Computed values

clinopyroxene MgGeO3 in C2/c, on the lattice of MgSiO3 by DFT (PBE) → me* 0.39 mₑ
MnFe2F9 in C2/m by r2SCAN meta-GGA → net spin moment 1.17 μB per atom
demicheleite-(Br) (bismuth sulfobromide), +1.5% biaxial strain in the (100) plane by PBE+D3(BJ) → ΔE vs. the undeformed cell 1.913 meV/atom, mean in-plane normal stress in the tension-positive convention 0.764 GPa
Ti3Mn3Sn2 in P-6m2 by revPBE (remark: doubtful) → average DOS within approximately ±0.2 eV of the Fermi level 1.187 states/eV per atom, spin polarization ratio near the Fermi energy -25.53 %, maximum spin magnetic moment on a single atom 2.764 μ_B